{"compound": "bare tetragonal SrTiO3(001), TiO2-ended", "system": "ordered monolayer of the amine C6H7N (R-NH2 → RNH2*, R = phenyl), 2.2 × 10¹⁴ molecules/cm², 2 per cell", "method": "r²SCAN+rVV10 on rev-vdW-DF2 geometries", "remark": "this kind of calculation missed its lab check; such changes were mostly too negative", "work function shift ΔΦ on coating (vacuum-level step, excluding band bending) [eV]": -1.27}